Calculated properties

Within r²SCAN, MnFe2In (P4/mmm) is found to have a lowest optical phonon at the zone centre (negative if imaginary) of 140.6 cm⁻¹.